Simulation summary

formula, space group, functional, density [g/cm³], energy above competing phases [meV/atom], states at Fermi level [per eV per atom]
copper beryllium selenide (Cu6BeSe2), P-4m2, DFT (PBEsol), 7.27, 138, 0.21